DFT-LDA predicts that a two-dimensional structure of ZrTiSn2S8 has an IP of 6.71 eV. GGA-PBE predicts that a two-dimensional structure of CaSn3O4 (under an in-plane biaxial strain of +2%) (remark: doubtful) has an IP of 4.99 eV. GGA-PBE predicts that a two-dimensional structure of Bi3Sb3Se2STe6 (+1.5% in-plane uniaxial strain perpendicular to the shortest lattice vector) (remark: doubtful) has an IP of 5.88 eV. r²SCAN predicts that a two-dimensional structure of stannous selenide (remark: doubtful: it relaxed to a cell whose proportions differ from the given one's by over 8%) has an IP of 4.73 eV. rev-vdW-DF2 predicts that a sheet of Ge2SSe has an IP of 4.84 eV. GGA-PBEsol gives a two-dimensional structure of HfSn3S8 an IP of 6.55 eV. GGA-PBEsol gives a two-dimensional structure of CaH2O2 an IP of 4.67 eV. PBE0@PBE gives a two-dimensional structure of SnPtS3Se (+1.5% uniaxial strain along the shortest lattice vector) (remark: doubtful) an IP of 7.28 eV. r²SCAN+D3(BJ)-ATM predicts that a two-dimensional structure of InSbTe2Se (with the lattice vectors of BiSbTe2Se) (remark: doubtful) has an IP of 5.72 eV. HSEsol gives a two-dimensional structure of ordered MoS1.5Se0.5 (remark: doubtful) an IP of 6.00 eV. GGA-PBEsol gives a two-dimensional structure of ScSb3SeTe5 (remark: doubtful) an IP of 5.19 eV. PW91 predicts that a two-dimensional structure of SnMgO2 (remark: doubtful) has an IP of 3.83 eV. DFT-LDA predicts that a two-dimensional structure of MgP2SnS6 has an IP of 5.77 eV. GGA-PBE gives a two-dimensional structure of SnSSe (remark: doubtful) an IP of 6.39 eV. PBE+rVV10L gives a two-dimensional structure of MgSnS2 (uniaxial Δa/a0 = +4% at fixed transverse dimensions, with a the shortest lattice vector) (remark: doubtful) an IP of 6.13 eV. DFT-LDA gives a sheet of Al2SeS (on the lattice of Ga2SeS) an IP of 6.02 eV.